DFT results

When a Si dangling bond (backed by three Si) with added F near the interface of HfO2/SiO2 on Si(001) (model 2) (0.8 Å below the upper SiO2/Si(001) interface (interface 1), in the Si) is calculated with DFT-r2SCAN (remark: one site in one model; the site was built around H, so may be tight; a lower structure may be missing; not checked against measurements), the energy released on trapping interstitial fluorine from 6.6 Å inside the silicon (positive if bound, Fermi energy at the silicon valence band top) is 2.59 eV, the Eb (relative to F_i at 6.6 Å depth in Si, EF = EV + Eg/2 of Si, positive if bound) is 2.96 eV and the binding energy EB in the n-type limit (EF at the Si CBM, reference: F interstitial 6.6 Å into the Si, positive means bound) is 2.87 eV.